Simulation summary

We ran DFT-r2SCAN on an In atom (neighbours O at 2.02, 2.09, 2.11, 2.17 and 2.22 Å; nearest metal Zn at 3.04 Å; 4.54 Å from the defect) at interstitial H (charge 0; as H on metal; nearest metals Zn at 1.7 Å, Zn at 1.9 Å, In at 2.7 Å, Ga at 2.9 Å and Ga at 3.1 Å) in a-InGaZnO$_4$ (cooling rate 270 K/ps) (remark: a learned potential made the glass; the structure isn't a minimum in HSE06; this form is never the stable one in HSE06) and found that its s-orbital spin population in the atom's PAW sphere is -0.001 electrons, its l = 1 projected spin population in the atom's PAW augmentation sphere is 0.000 electrons and its local d spin magnetization in the PAW sphere is 0.001 electrons.
When an unsupported nanowire of diameter 0.95 nm with its axis along [110], made of scandium trialuminide (Al$_3$Sc) [Pm$\bar{3}$m] (24 atoms per repeat, as Al18Sc6) is calculated with PBEsol on rescaled r2SCAN geometries, the g(E$_F$), electronic density of states per atom at the Fermi level is 0.479 states/(eV atom).